Relaxed structures from a DFT study of an As dangling bond (backed by one As, one Ga and one In) near the interface of Al2O3 on As-terminated In0.5Ga0.5As(001)

They can include metastable forms and reference structures, such as a clean host or a free molecule. Learned potentials proposed many of the starting structures, and made any amorphous part.

A reaction's end (Al58As56ClGa24H4In24O81, net moment 1 μB), relaxed in r2SCAN:
248
Lattice="11.849 0 0 0 11.7451 0 -0.5169 -0.4714 31.2563" pbc="T T T"
As 0.908 0.722 0.233
As 4.136 4.72 0.214
As 7.965 2.099 0.255
As 8.107 7.731 0.28
As 10.629 4.827 0.414
H 5.241 5.745 0.419
As 0.654 6.493 0.503
As 3.461 9.343 0.639
As 9.594 9.691 0.652
In 11.795 2.752 1.563
In 5.785 8.718 1.556
Ga 2.64 11.459 1.601
Ga 8.522 0.01 1.735
In 5.715 2.942 1.673
Ga 2.613 5.715 1.9
Ga 8.995 5.928 1.875
In 11.685 8.6 1.888
As 4.101 1.301 2.996
As 10.079 1.382 3.107
As 7.375 4.409 3.113
As 4.177 7.185 3.177
As 7.251 10.175 3.198
As 1.415 4.108 3.291
As 1.389 10.123 3.299
As 10.129 7.281 3.518
Ga 8.681 2.823 4.563
In 5.652 11.664 4.62
Ga 2.846 2.714 4.658
In 5.704 5.712 4.683
Ga 2.801 8.63 4.661
In 11.582 11.612 4.654
In 11.716 5.635 4.764
Ga 8.643 8.751 4.754
As 1.421 1.283 6.106
As 7.316 1.356 6.064
As 4.162 4.192 6.148
As 10.015 4.221 6.137
As 7.278 7.223 6.142
As 4.123 10.146 6.113
As 1.449 7.176 6.152
As 10.033 10.176 6.186
Ga 8.666 -0.093 7.575
In 5.758 2.763 7.625
In 11.67 2.767 7.562
Ga 2.785 5.687 7.576
Ga 8.665 5.743 7.569
In 11.658 8.65 7.59
In 5.706 8.697 7.613
Ga 2.761 11.571 7.59
As 10.059 1.325 9.034
As 1.4 4.252 9.035
As 4.121 7.169 9.03
As 10.031 7.191 9.048
As 7.324 10.174 9.046
As 4.137 1.285 9.065
As 7.324 4.285 9.067
As 1.409 10.116 9.064
In 11.67 -0.128 10.502
Ga 2.767 2.778 10.482
Ga 8.72 2.811 10.475
In 5.693 5.735 10.531
In 11.613 5.691 10.497
Ga 2.751 8.597 10.5
Ga 8.673 8.695 10.503
In 5.757 -0.14 10.563
As 4.168 10.042 11.929
As 1.379 1.383 11.971
As 7.373 1.394 11.976
As 4.116 4.218 11.981
As 10.066 4.198 12.001
As 1.353 7.142 11.959
As 7.292 7.218 11.971
As 10.079 10.153 11.954
Ga 2.795 -0.178 13.254
Ga 8.808 -0.027 13.398
Ga 2.649 5.604 13.411
Ga 8.634 5.682 13.352
In 11.623 8.636 13.425
In 5.79 2.845 13.483
In 5.711 8.63 13.533
In -0.179 2.806 13.576
As 4.117 1.28 14.721
As 1.392 10.221 14.715
As 3.963 7.062 14.836
As 9.98 7.09 14.804
As 7.439 10.275 14.781
As 7.314 4.389 15.011
As 10.102 1.358 15.112
As 1.361 4.263 15.124
In 5.792 -0.003 16.221
Ga 2.569 8.635 16.168
Ga 8.657 8.651 16.172
Ga 2.771 2.543 16.377
In -0.001 -0.127 16.5
Ga 8.717 2.975 16.494
In 5.468 5.665 16.479
In -0.265 5.899 16.52
As 4.764 9.534 17.183
As 6.598 7.886 17.454
As 10.757 9.401 17.502
As 2.17 0.56 17.733
As 4.545 3.53 17.718
H 8.484 0.36 17.788
As 7.368 1.389 17.821
As 0.808 7.91 17.828
As 9.956 4.577 18.226
H 4.514 9.765 18.643
Al 2.984 3.945 19.419
O 1.368 4.633 19.75
O 9.709 11.417 19.737
Al -0.215 3.749 19.848
O 6.819 5.973 19.848
O -0.042 1.969 19.874
Al 6.845 7.9 19.925
Al 1.527 1.056 20.02
Al 8.577 5.75 19.977
Cl 2.958 9.596 20.115
O 6.915 9.689 20.119
O 4.721 0.408 20.248
Al 7.436 1.765 20.281
O 8.748 7.531 20.39
Al 10.417 1.026 20.504
O 9.125 2.313 20.515
O 2.747 2.43 20.496
Al 8.379 10.659 20.498
O 3.783 5.127 20.562
O 6.066 2.828 20.735
Al 4.472 1.977 20.772
Al 5.725 10.901 20.814
Al 5.388 5.836 20.904
O 5.365 7.608 21.044
O 7.255 0.18 21.065
Al 2.062 5.762 21.075
O 0.995 -0.01 21.296
O 11.111 3.82 21.588
O 8.708 4.969 21.592
O 0.282 6.356 21.638
O 2.591 7.313 21.618
Al 9.845 8.231 21.679
O -0.31 8.887 21.848
Al 3.961 8.503 21.884
O 9.115 9.853 21.891
Al 9.316 3.324 22.007
O 4.89 10.129 22.169
O 10.423 0.774 22.301
Al 0.676 10.396 22.323
O 6.197 5.182 22.402
Al 1.048 7.808 22.417
O 4.338 2.672 22.497
Al 6.126 3.376 22.479
O 1.883 4.676 22.518
O 7.76 2.588 22.646
Al 0.099 4.961 22.655
Al 2.677 3.195 22.914
Al 7.89 5.914 22.919
O 9.265 7.159 22.997
O 1.957 9.402 23.016
Al 9.731 10.861 23.208
Al 11.361 1.829 23.385
O 1.222 2.338 23.42
O 10.073 3.03 23.689
O 4.09 7.815 23.692
Al 4.841 11.019 23.691
O 5.907 0.807 23.774
O 11.421 10.76 23.792
Al 7.507 1.487 24.009
O 8.498 0.029 24.057
O 1.169 7.353 24.141
O 3.559 0.546 24.187
O 7.069 7.08 24.233
O 6.053 3.228 24.314
O 8.276 4.877 24.387
O 11.414 5.177 24.356
Al 4.649 1.971 24.487
O 6.174 10.082 24.492
Al 8.791 7.718 24.636
Al 2.598 8.59 24.559
O 9.071 9.437 24.555
O 3.212 3.314 24.682
Al 5.358 7.25 24.751
Al 9.913 4.324 24.921
O 3.776 9.997 24.911
O -0.169 1.413 25.111
Al 6.636 4.689 25.117
Al 7.771 10.47 25.06
Al 1.451 2.355 25.305
O 5.075 5.543 25.282
Al 0.77 6.127 25.346
Al -0.178 -0.321 25.409
Al 3.019 -0.29 25.717
O 7.921 1.709 25.797
Al 3.59 4.65 25.843
O 1.335 10.75 25.94
O 2.425 5.896 25.959
O 9.557 6.966 25.976
Al 5.34 9.871 26.071
O 2.442 1.298 26.343
O 4.956 1.988 26.3
O 0.942 3.658 26.311
O 5.338 8.106 26.328
O 2.236 8.444 26.33
O 10.264 -0.03 26.504
O 9.848 3.484 26.465
Al 9.582 1.668 26.571
O 7.151 10.267 26.69
Al 6.582 2.355 26.769
O 6.802 4.125 26.755
O 4.426 11.142 26.933
O 0.277 6.715 26.954
Al 10.558 7.555 27.276
O 11.145 9.243 27.297
Al 1.135 9.552 27.347
O 3.513 3.867 27.475
Al 2.141 6.991 27.486
Al 3.513 2.047 27.57
Al 1.099 3.651 28.038
Al 10.626 10.814 28.03
Al 5.211 7.62 28.051
O 3.835 6.528 28.249
Al 9.693 3.705 28.307
Al 7.709 10.017 28.35
O 9.411 1.919 28.355
O 6.926 2.035 28.434
Al 6.757 4.858 28.357
O 6.597 6.592 28.444
O 8.433 8.461 28.418
O 0.474 11.133 28.386
O 1.868 2.137 28.672
O 11.346 4.104 28.726
O 1.685 5.293 28.732
O 1.779 8.453 28.674
Al 4.767 11.242 28.694
O 8.461 4.903 28.778
O 4.716 9.158 28.796
O 9.071 11.11 28.804
O 4.472 1.356 28.937
O 10.331 6.751 28.865
Al 3.618 4.9 28.994
Al 8.441 6.849 29.129
O 6.557 11.183 29.081
Al 8.034 0.825 29.22
O 5.434 4.108 29.234
O 2.99 11.049 29.225
Al -0.083 5.743 29.35
Al 1.556 0.457 29.373
Al 3.07 9.279 29.592
Al 5.699 2.37 29.712
H 9.519 9.397 30.482

A reaction's end (Al58As56ClGa24H4In24O81, net moment 1 μB), relaxed in r2SCAN under constraints:
248
Lattice="11.849 0 0 0 11.7451 0 -0.5169 -0.4714 31.2563" pbc="T T T"
As 0.913 0.727 0.236
As 7.962 2.095 0.244
As 4.138 4.724 0.213
As 8.11 7.737 0.278
As 10.643 4.842 0.418
H 5.244 5.751 0.405
As 0.665 6.508 0.501
As 3.468 9.352 0.64
As 9.599 9.699 0.647
In 11.806 2.762 1.563
In 5.793 8.727 1.558
Ga 2.649 11.47 1.601
Ga 8.526 0.018 1.733
In 5.725 2.952 1.672
Ga 2.621 5.727 1.901
Ga 9.005 5.943 1.877
In 11.693 8.616 1.886
As 4.111 1.314 2.998
As 10.085 1.394 3.105
As 7.385 4.421 3.113
As 4.186 7.198 3.181
As 7.259 10.187 3.201
As 1.423 4.122 3.294
As 1.397 10.137 3.302
As 10.14 7.297 3.521
In 5.664 -0.064 4.624
Ga 8.692 2.839 4.566
Ga 2.858 2.73 4.661
In 5.717 5.726 4.685
Ga 2.812 8.646 4.667
In 11.593 11.63 4.656
In 11.728 5.653 4.769
Ga 8.655 8.767 4.759
As 1.432 1.301 6.11
As 7.328 1.374 6.07
As 10.027 4.238 6.141
As 7.29 7.239 6.148
As 4.135 10.164 6.119
As 4.174 4.209 6.153
As 1.461 7.194 6.16
As 10.045 10.195 6.191
Ga 8.68 -0.072 7.583
In 5.772 2.784 7.634
In 11.684 2.788 7.569
Ga 2.801 5.706 7.585
Ga 8.679 5.762 7.576
In 5.72 8.717 7.619
In 11.673 8.673 7.599
Ga 2.774 11.593 7.597
As 10.074 1.348 9.044
As 1.414 4.272 9.044
As 4.138 7.19 9.041
As 4.149 1.308 9.075
As 7.338 4.308 9.077
As 10.045 7.213 9.056
As 1.423 10.14 9.075
As 7.338 10.194 9.055
In -0.161 -0.1 10.515
Ga 2.782 2.803 10.496
Ga 8.736 2.836 10.487
In 11.63 5.715 10.506
In 5.715 5.761 10.546
Ga 2.768 8.619 10.509
Ga 8.691 8.72 10.513
In 5.772 -0.116 10.571
As 4.186 10.064 11.94
As 1.395 1.411 11.989
As 7.389 1.417 11.985
As 4.13 4.25 11.995
As 10.083 4.227 12.016
As 1.369 7.167 11.97
As 7.318 7.242 11.99
As 10.098 10.178 11.965
Ga 2.813 -0.155 13.265
Ga 8.828 0 13.407
Ga 2.664 5.636 13.431
Ga 8.664 5.713 13.381
In -0.21 8.659 13.438
In 5.807 2.873 13.489
In 5.731 8.655 13.547
In -0.159 2.846 13.596
As 4.136 1.305 14.725
As 1.413 10.239 14.73
As 10.023 7.114 14.845
As 7.464 10.298 14.793
As 3.979 7.096 14.857
As 7.329 4.416 15.022
As 10.119 1.388 15.119
As 1.373 4.309 15.15
In 5.815 0.026 16.221
Ga 2.599 8.676 16.203
Ga 8.685 8.678 16.192
Ga 2.784 2.574 16.375
In 0.012 -0.101 16.502
Ga 8.74 3.01 16.503
In 5.479 5.685 16.491
In -0.192 5.992 16.601
As 4.796 9.571 17.21
As 6.619 7.906 17.463
As 10.797 9.431 17.536
As 2.189 0.584 17.728
As 4.56 3.541 17.724
H 8.505 0.388 17.787
As 7.388 1.415 17.82
As 0.906 8.002 17.951
As 9.973 4.605 18.227
H 4.548 9.812 18.668
Al 2.981 3.928 19.416
O 1.363 4.612 19.747
O 9.694 11.404 19.736
Al -0.224 3.733 19.846
O -0.049 1.952 19.87
O 6.808 5.964 19.853
Al 6.833 7.888 19.93
Al 1.524 1.044 20.015
Al 8.568 5.74 19.978
Cl 2.83 9.461 20.016
O 6.903 9.675 20.135
O 4.684 0.381 20.24
Al 7.434 1.76 20.28
O 8.735 7.521 20.393
Al 10.411 1.01 20.501
O 9.124 2.302 20.512
O 2.738 2.421 20.509
Al 8.366 10.649 20.501
O 3.773 5.107 20.567
O 6.053 2.807 20.729
Al 4.462 1.954 20.769
Al 5.712 10.891 20.804
Al 5.373 5.826 20.904
O 5.339 7.599 21.035
O 7.236 0.172 21.054
Al 2.05 5.733 21.076
O 1 -0.033 21.283
O 11.103 3.798 21.587
O 8.699 4.954 21.59
O 0.266 6.333 21.633
O 2.578 7.273 21.637
Al 9.832 8.218 21.679
O -0.322 8.869 21.845
Al 3.919 8.487 21.867
O 9.105 9.841 21.889
Al 9.308 3.31 22.004
O 4.827 10.119 22.133
O 10.42 0.754 22.295
Al 0.672 10.375 22.31
O 6.186 5.166 22.4
Al 1.032 7.785 22.411
O 4.334 2.65 22.496
Al 6.116 3.361 22.471
O 1.868 4.654 22.519
O 7.749 2.569 22.632
Al 0.087 4.942 22.654
Al 2.665 3.17 22.895
Al 7.881 5.898 22.917
O 9.255 7.144 22.996
O 1.961 9.379 22.991
Al 9.726 10.843 23.208
Al 11.353 1.813 23.379
O 1.214 2.315 23.408
O 10.061 3.011 23.685
O 4.077 7.8 23.687
Al 4.815 10.997 23.672
O 5.892 0.782 23.763
O 11.419 10.74 23.785
O 8.483 0.013 24.042
Al 7.49 1.472 24.002
O 1.147 7.346 24.139
O 3.542 0.53 24.176
O 7.059 7.062 24.23
O 6.051 3.204 24.308
O 8.266 4.858 24.382
O 11.401 5.161 24.353
Al 4.636 1.953 24.476
O 9.06 9.423 24.547
O 6.154 10.056 24.463
Al 8.781 7.704 24.634
Al 2.587 8.571 24.552
O 3.199 3.295 24.671
Al 5.345 7.231 24.742
Al 9.902 4.305 24.917
O 3.759 9.982 24.9
Al 7.75 10.452 25.036
O -0.174 1.398 25.102
Al 6.625 4.672 25.109
Al 1.444 2.34 25.295
O 5.063 5.522 25.27
Al 0.757 6.114 25.342
Al -0.183 -0.334 25.401
Al 3.007 -0.304 25.71
O 7.909 1.69 25.79
Al 3.575 4.633 25.831
O 2.413 5.882 25.95
O 1.326 10.734 25.937
O 9.548 6.951 25.973
Al 5.326 9.852 26.052
O 2.432 1.283 26.335
O 4.944 1.971 26.29
O 0.933 3.643 26.303
O 5.325 8.089 26.319
O 2.227 8.428 26.325
O 10.257 -0.043 26.494
O 9.836 3.466 26.46
Al 9.568 1.651 26.566
O 6.792 4.11 26.749
O 7.133 10.25 26.668
Al 6.57 2.34 26.76
O 4.417 11.124 26.92
O 0.267 6.702 26.95
Al 10.548 7.541 27.273
O 11.137 9.229 27.292
Al 1.126 9.537 27.344
O 3.503 3.853 27.465
Al 2.131 6.976 27.48
Al 3.502 2.034 27.562
Al 1.087 3.637 28.03
Al 5.2 7.605 28.043
Al 10.616 10.8 28.021
O 3.825 6.514 28.241
O 9.4 1.903 28.35
Al 9.682 3.69 28.3
Al 7.697 10.002 28.328
O 6.915 2.02 28.425
Al 6.747 4.843 28.351
O 6.586 6.578 28.441
O 8.423 8.447 28.403
O 0.461 11.12 28.384
O 1.859 2.124 28.664
O 11.334 4.088 28.721
O 1.675 5.276 28.727
O 1.771 8.439 28.67
Al 4.756 11.226 28.681
O 8.451 4.888 28.776
O 4.706 9.144 28.788
O 9.058 11.095 28.788
O 4.461 1.34 28.927
O 10.32 6.737 28.862
Al 3.607 4.886 28.986
Al 8.431 6.838 29.123
O 6.547 11.168 29.064
Al 8.022 0.808 29.211
O 5.422 4.091 29.225
O 2.979 11.034 29.211
Al 1.548 0.445 29.366
Al -0.096 5.727 29.352
Al 3.062 9.266 29.586
Al 5.689 2.354 29.703
H 9.52 9.405 30.476

A reaction's end (Al58As56ClGa24H4In24O81, net moment 1 μB), relaxed in r2SCAN:
248
Lattice="11.849 0 0 0 11.7451 0 -0.5169 -0.4714 31.2563" pbc="T T T"
As 0.906 0.744 0.219
As 7.936 2.079 0.235
As 4.127 4.718 0.213
As 8.097 7.741 0.258
As 10.637 4.853 0.402
H 5.231 5.746 0.401
As 0.66 6.516 0.49
As 3.449 9.367 0.65
As 9.579 9.703 0.636
In 11.789 2.771 1.553
In 5.777 8.73 1.553
Ga 2.632 11.488 1.598
Ga 8.508 0.018 1.732
In 5.707 2.957 1.674
Ga 2.607 5.729 1.898
Ga 8.989 5.953 1.859
In 11.675 8.624 1.874
As 4.087 1.325 3.003
As 10.065 1.405 3.097
As 7.37 4.431 3.103
As 4.163 7.207 3.177
As 7.233 10.194 3.198
As 1.397 4.132 3.292
As 1.372 10.152 3.293
As 10.118 7.306 3.509
In 5.635 -0.059 4.626
Ga 8.67 2.85 4.561
Ga 2.829 2.744 4.663
In 5.696 5.734 4.677
Ga 2.782 8.66 4.66
In 11.567 11.643 4.652
In 11.699 5.664 4.765
Ga 8.629 8.775 4.751
As 1.398 1.318 6.112
As 7.298 1.39 6.064
As 4.145 4.228 6.149
As 9.995 4.253 6.142
As 7.258 7.255 6.143
As 4.096 10.178 6.122
As 1.426 7.214 6.155
As 10.011 10.211 6.182
Ga 8.646 -0.057 7.578
In 5.74 2.8 7.629
In 11.65 2.805 7.574
Ga 2.769 5.728 7.576
Ga 8.643 5.779 7.575
In 5.68 8.727 7.618
In 11.632 8.692 7.594
Ga 2.733 11.61 7.603
As 10.033 1.365 9.046
As 1.38 4.301 9.039
As 4.091 7.208 9.046
As 7.295 10.214 9.047
As 4.11 1.334 9.073
As 7.298 4.328 9.076
As 10.001 7.239 9.055
As 1.367 10.165 9.08
In 11.633 -0.079 10.536
Ga 2.746 2.837 10.494
Ga 8.697 2.857 10.487
In 11.597 5.749 10.498
In 5.666 5.774 10.549
Ga 2.708 8.64 10.507
Ga 8.636 8.739 10.513
In 5.732 -0.093 10.565
As 4.128 10.092 11.918
As 7.339 1.446 11.983
As 1.353 1.453 11.983
As 4.087 4.272 12.017
As 10.053 4.257 12.001
As 1.312 7.201 11.99
As 7.257 7.265 11.99
As 10.022 10.202 11.979
Ga 2.771 -0.118 13.246
Ga 8.744 0.02 13.426
Ga 2.625 5.675 13.446
Ga 8.624 5.734 13.357
In 5.762 2.882 13.513
In 5.642 8.672 13.531
In 11.561 8.69 13.457
In -0.188 2.897 13.598
As 1.333 10.321 14.699
As 4.093 1.303 14.75
As 9.917 7.15 14.849
As 7.313 10.34 14.793
As 3.92 7.136 14.889
As 7.325 4.424 15.015
As 10.083 1.429 15.094
As 1.347 4.341 15.187
Ga 2.446 8.728 16.18
Ga 8.523 8.723 16.159
In 5.73 0.045 16.333
Ga 2.759 2.558 16.414
In -0.02 -0.01 16.507
Ga 8.727 3.008 16.506
In 5.454 5.654 16.472
In 11.554 6.003 16.579
As 4.629 9.605 17.35
As 10.558 9.586 17.394
As 6.513 7.923 17.482
As 4.636 3.403 17.73
H 8.515 0.365 17.771
As 2.159 0.587 17.797
As 0.601 8.148 17.836
As 7.41 1.401 17.852
As 10.05 4.541 18.252
Cl 3.2 6.761 18.436
H 4.358 9.749 18.839
Al 3.166 4.652 19.02
O 9.703 11.399 19.738
O 1.519 4.601 19.754
O 6.902 5.943 19.824
O -0.002 1.918 19.93
Al -0.06 3.709 19.856
Al 6.92 7.874 19.916
Al 8.662 5.726 19.97
Al 1.552 1.005 20.135
O 6.921 9.666 20.148
O 4.682 0.398 20.253
Al 7.463 1.776 20.337
O 8.795 7.521 20.376
Al 10.436 0.994 20.5
O 9.172 2.296 20.499
Al 8.381 10.649 20.507
Al 4.426 2.016 20.711
O 6.064 2.836 20.688
O 3.912 5.085 20.65
Al 5.728 10.907 20.782
O 2.646 2.211 20.931
Al 5.518 5.766 20.912
O 7.241 0.164 21.06
Al 2.193 5.755 21.122
O 5.49 7.545 21.115
O 1.016 -0.241 21.22
O 2.681 7.446 21.513
O 11.175 3.826 21.567
O 8.766 4.958 21.592
O 0.437 6.323 21.625
Al 9.846 8.22 21.692
O -0.311 8.817 21.895
O 9.126 9.841 21.893
Al 9.368 3.311 21.977
O 4.745 10.053 22.046
Al 4.163 8.308 22.062
O 10.464 0.72 22.295
O 6.278 5.137 22.425
Al 1.101 7.786 22.422
Al 0.626 10.333 22.39
O 4.438 2.655 22.522
Al 6.148 3.336 22.452
O 1.987 4.636 22.526
O 7.774 2.525 22.56
Al 2.651 3.009 22.625
Al 0.208 4.92 22.64
Al 7.94 5.873 22.937
O 9.271 7.146 23.001
O 1.929 9.361 23.059
Al 9.719 10.845 23.225
Al 11.358 1.793 23.398
O 1.19 2.329 23.377
Al 4.785 10.969 23.628
O 5.885 0.726 23.748
O 10.07 2.988 23.659
O 4.131 7.714 23.761
O 11.4 10.731 23.832
O 8.456 0.017 24.012
Al 7.462 1.489 23.993
O 3.522 0.496 24.128
O 1.252 7.243 24.127
O 6.162 3.12 24.309
O -0.4 5.128 24.318
O 7.097 7.037 24.263
Al 4.621 1.94 24.416
O 8.321 4.832 24.387
O 6.131 9.995 24.398
O 9.044 9.43 24.54
O 3.207 3.239 24.64
Al 8.8 7.708 24.642
Al 2.583 8.532 24.589
Al 5.406 7.154 24.824
Al 9.958 4.276 24.898
O 3.759 9.949 24.874
Al 7.712 10.452 24.985
O -0.137 1.409 25.116
Al 6.692 4.604 25.112
Al 1.515 2.383 25.228
O 5.123 5.441 25.268
Al 0.844 5.993 25.346
Al -0.157 -0.313 25.43
Al 3.005 -0.316 25.685
O 7.92 1.654 25.793
Al 3.605 4.567 25.798
O 1.34 10.715 25.944
O 2.513 5.88 25.964
O 9.578 6.941 25.96
Al 5.316 9.827 26.017
O 0.983 3.708 26.24
O 2.431 1.275 26.301
O 4.945 1.946 26.254
O 5.335 8.069 26.348
O 2.24 8.417 26.347
O 9.868 3.44 26.444
O 10.27 -0.05 26.495
Al 9.566 1.632 26.572
O 7.104 10.251 26.621
Al 6.569 2.297 26.749
O 6.827 4.064 26.757
O 0.313 6.652 26.92
O 4.405 11.094 26.894
Al 10.61 7.5 27.236
O 11.15 9.2 27.282
Al 1.136 9.527 27.358
Al 3.506 2.01 27.53
O 3.515 3.827 27.458
Al 2.16 6.954 27.491
Al 1.106 3.641 27.986
Al 10.607 10.767 28.01
Al 5.214 7.595 28.079
Al 9.695 3.678 28.287
O 3.841 6.506 28.28
Al 7.674 10.001 28.287
O 9.394 1.898 28.351
O 6.905 1.99 28.417
Al 6.761 4.809 28.354
O 6.593 6.544 28.437
O 8.374 8.444 28.392
O 0.449 11.098 28.381
O 1.843 2.112 28.62
O 11.351 4.082 28.686
O 1.69 5.264 28.716
O 1.767 8.414 28.681
Al 4.742 11.199 28.659
O 8.469 4.878 28.764
O 10.335 6.733 28.832
O 4.699 9.137 28.803
O 9.043 11.082 28.758
O 4.448 1.316 28.904
Al 3.623 4.861 28.98
O 6.534 11.156 29.038
Al 8.436 6.832 29.095
Al 8.016 0.793 29.204
O 5.427 4.065 29.224
O 2.96 11.017 29.186
Al 1.536 0.441 29.343
Al -0.086 5.713 29.343
Al 3.05 9.256 29.595
Al 5.678 2.322 29.691
H 9.494 9.42 30.465

A reaction's end (Al58As56ClGa24H4In24O81, net moment 1 μB), relaxed in r2SCAN:
248
Lattice="11.849 0 0 0 11.7451 0 -0.5169 -0.4714 31.2563" pbc="T T T"
As 0.934 0.764 0.244
As 7.951 2.096 0.248
As 4.152 4.72 0.219
As 8.133 7.76 0.269
As 10.674 4.872 0.395
H 5.26 5.747 0.395
As 0.696 6.537 0.473
As 9.622 9.723 0.636
As 3.494 9.398 0.668
In -0.025 2.798 1.561
In 5.824 8.746 1.553
Ga 2.672 11.515 1.612
Ga 8.545 0.033 1.739
In 5.743 2.973 1.691
Ga 2.64 5.749 1.895
Ga 9.033 5.969 1.86
In 11.724 8.641 1.869
As 4.132 1.34 3.016
As 10.107 1.42 3.098
As 7.417 4.449 3.107
As 4.212 7.221 3.169
As 7.281 10.204 3.205
As 1.442 4.15 3.293
As 1.418 10.168 3.297
As 10.169 7.32 3.505
In 5.688 -0.046 4.631
Ga 8.72 2.865 4.562
Ga 2.878 2.762 4.668
In 5.749 5.758 4.677
Ga 2.84 8.676 4.654
In 11.615 11.66 4.653
In 11.75 5.681 4.767
Ga 8.685 8.788 4.754
As 1.452 1.329 6.113
As 7.357 1.398 6.061
As 4.207 4.242 6.146
As 10.053 4.262 6.142
As 1.492 7.224 6.143
As 7.32 7.265 6.148
As 4.158 10.185 6.125
As 10.073 10.218 6.186
Ga 8.705 -0.048 7.576
In 5.808 2.815 7.621
In 11.707 2.814 7.578
Ga 2.834 5.745 7.569
Ga 8.709 5.788 7.578
In 5.751 8.742 7.626
In 11.707 8.697 7.587
Ga 2.796 11.622 7.601
As 10.091 1.367 9.046
As 1.448 4.317 9.026
As 4.164 7.214 9.044
As 10.086 7.24 9.05
As 4.179 1.35 9.06
As 7.371 4.329 9.076
As 1.446 10.16 9.076
As 7.372 10.225 9.056
In -0.157 -0.096 10.513
Ga 2.817 2.857 10.474
Ga 8.763 2.859 10.497
In 11.669 5.743 10.506
In 5.739 5.777 10.542
Ga 2.803 8.654 10.514
Ga 8.735 8.745 10.506
In 5.799 -0.074 10.557
As 1.421 1.448 11.926
As 4.218 10.111 11.927
As 7.393 1.46 11.996
As 10.142 4.235 12.012
As 4.159 4.275 12.015
As 1.401 7.196 11.984
As 7.361 7.257 11.952
As 10.11 10.201 11.998
Ga 2.835 -0.081 13.21
Ga 8.707 5.727 13.339
Ga 8.806 0.032 13.424
In 5.814 2.895 13.537
Ga 2.728 5.701 13.45
In -0.163 8.69 13.463
In 5.815 8.71 13.498
In -0.105 2.823 13.582
As 1.441 10.359 14.707
As 4.162 1.278 14.762
As 4.076 7.196 14.825
As 9.988 7.162 14.831
As 7.47 10.315 14.819
As 7.379 4.449 15.01
As 10.154 1.386 15.106
As 1.458 4.251 15.159
Ga 2.945 8.99 16.077
In 5.706 -0.159 16.304
Ga 8.807 8.826 16.278
Ga 2.698 2.38 16.411
In 11.487 5.717 16.44
Ga 8.723 2.959 16.455
In 5.703 5.953 16.467
In -0.105 -0.219 16.567
As 0.763 8.014 17.14
As 6.66 8.15 17.523
H 8.529 0.352 17.714
H 5.064 4.471 17.71
As 2.079 0.467 17.831
As 7.392 1.353 17.76
As 10.708 9.426 17.839
As 4.667 9.7 17.785
As 4.441 2.973 18.032
As 9.959 4.508 18.248
Cl 1.734 7.734 19.161
Al 2.896 3.872 19.529
O 1.316 4.6 19.744
O 6.834 5.925 19.803
O 9.594 11.436 19.762
Al -0.234 3.688 19.876
Al 6.885 7.854 19.929
O -0.041 1.904 19.972
Al 8.59 5.717 19.975
Al 1.533 1.002 20.141
Al 7.465 1.734 20.211
O 6.892 9.616 20.255
O 4.496 0.337 20.389
O 8.75 7.486 20.415
Al 10.378 0.992 20.528
O 9.135 2.303 20.53
O 3.768 5.167 20.47
Al 8.309 10.644 20.561
Al 4.484 1.995 20.666
O 6.117 2.803 20.694
Al 5.616 10.838 20.725
O 2.642 2.445 20.764
Al 5.42 5.747 20.857
O 7.128 0.168 20.988
Al 2.049 5.896 20.969
O 5.417 7.512 21.101
O 1.102 -0.169 21.336
O 11.103 3.843 21.598
O 8.699 4.943 21.591
O 0.333 6.389 21.647
O 2.653 7.446 21.64
Al 9.839 8.217 21.693
O -0.328 8.863 21.941
O 9.112 9.842 21.915
Al 9.31 3.309 22.022
Al 4.152 8.289 22.108
O 4.713 10.017 22.078
O 10.473 0.708 22.307
O 1.965 4.732 22.424
O 6.204 5.132 22.385
Al 0.631 10.363 22.442
O 4.406 2.671 22.461
Al 6.152 3.326 22.451
Al 1.056 7.802 22.514
O 7.769 2.538 22.644
Al 0.182 4.953 22.631
Al 2.676 3.157 22.674
Al 7.891 5.887 22.921
O 9.26 7.136 23.004
O 1.889 9.369 23.145
O 1.201 2.424 23.326
Al 9.719 10.821 23.26
Al 11.38 1.819 23.369
Al 4.765 10.973 23.626
O 10.061 2.968 23.684
O 5.866 0.739 23.766
O 4.121 7.725 23.816
O 11.391 10.741 23.878
O 8.447 0.003 24.029
Al 7.454 1.466 24.018
O 3.507 0.518 24.134
O 1.223 7.228 24.196
O 6.094 3.151 24.308
O 11.434 5.121 24.321
O 7.083 7.046 24.257
Al 4.612 1.951 24.426
O 8.296 4.837 24.377
O 6.114 10.001 24.408
O 3.208 3.305 24.604
Al 8.801 7.692 24.642
Al 2.574 8.531 24.636
O 9.037 9.418 24.561
Al 9.938 4.275 24.894
Al 5.408 7.178 24.857
O 3.747 9.973 24.902
Al 7.697 10.436 24.992
O -0.056 1.425 25.067
Al 6.677 4.606 25.119
Al 1.518 2.424 25.202
O 5.13 5.468 25.307
Al -0.137 -0.271 25.447
Al 0.839 5.934 25.397
Al 2.999 -0.284 25.698
O 7.887 1.66 25.811
Al 3.615 4.601 25.817
O 2.528 5.914 25.995
O 9.576 6.939 25.971
Al 5.299 9.856 26.031
O 1.344 10.755 25.993
O 0.997 3.78 26.209
O 2.435 1.332 26.286
O 4.924 1.981 26.264
O 9.857 3.447 26.45
O 5.341 8.098 26.374
O 2.234 8.446 26.389
O 10.294 0.021 26.508
Al 9.517 1.658 26.608
O 7.091 10.28 26.63
Al 6.545 2.313 26.771
O 6.832 4.074 26.765
O 4.402 11.137 26.909
O 0.311 6.646 26.965
Al 10.609 7.52 27.239
O 11.142 9.225 27.284
Al 1.131 9.556 27.392
Al 3.494 2.03 27.545
O 3.5 3.846 27.468
Al 2.164 6.981 27.515
Al 1.12 3.674 27.973
Al 10.598 10.795 28.01
Al 5.217 7.623 28.102
Al 9.696 3.707 28.3
O 3.845 6.535 28.307
Al 7.661 10.027 28.294
O 9.371 1.933 28.38
O 6.884 2.004 28.435
Al 6.764 4.833 28.357
O 8.362 8.472 28.399
O 0.431 11.115 28.413
O 6.594 6.567 28.453
O 1.825 2.13 28.608
O 11.359 4.116 28.66
O 1.705 5.279 28.727
O 1.754 8.433 28.715
O 9.031 11.113 28.747
Al 4.733 11.222 28.675
O 8.47 4.904 28.771
O 10.326 6.766 28.842
O 4.693 9.168 28.814
O 4.433 1.341 28.925
Al 3.625 4.885 28.994
Al 8.436 6.861 29.103
O 6.525 11.178 29.055
Al 7.997 0.812 29.224
O 5.426 4.089 29.22
O 2.946 11.037 29.188
Al -0.078 5.75 29.317
Al 1.527 0.463 29.357
Al 3.046 9.278 29.613
Al 5.663 2.35 29.712
H 9.527 9.439 30.461
